CuCr2Te4 (space group I41/amd), Bi substituting for Cu, 1 in 4; LDA (remark: doubtful: it includes the strain energy of another functional's geometry); substitutional energy: 1.2 eV